First-principles data

Crystal & Case & Theory & Remark & Result \\
\hline
MeOH adsorbed on fluorinated monoclinic ZrO2(001), with 7.5 bridging F per nm² & adsorbed as the whole molecule, 0.93 per square nanometre & r2SCAN+rVV10 & - & min. d(O–Zr), adsorbate O to surface Zr 2.28 Å; minimum H···O distance of the O–H···O hydrogen bonds donated by the adsorbate 1.96 Å; maximum change in C–O bond length upon adsorption 0.022 Å; maximum change in O–H bond length upon adsorption 0.020 Å; maximum change in C–H bond length upon adsorption -0.006 Å \\
MeOH adsorbed on bare ZrN(100) & coverage 0.73 per nm², intact & rev-vdW-DF2 & the program warned about an electronic state & min. d(O–Zr), adsorbate O to surface Zr 2.39 Å \\